compound & space group & system & theory & result \\
\hline
monoclinic Ta$_2$Nb$_4$CN$_5$(100) slab & #12 & thickness t = 16.9 Å & MS-B86bl & workfunction 3.42 eV \\
triclinic VNCl$_4$ & #2 & neutral nitrogen-site vacancy, 36-atom supercell, referenced to the pure elements & r2SCAN+rVV10 & ΔE$_f$ -1.62 eV \\